First-principles data

Task: estimate the RPBE result for Bi at the Σ9 (221)[1-10] symmetric tilt grain boundary in bcc Mo (one solute atom per 0.89 nm²) (remark: the same calculation in r2SCAN missed its lab check).
Answer: segregation energy at the most stable site, relative to a substitutional site in bulk Mo (negative = favorable segregation) -1.92 eV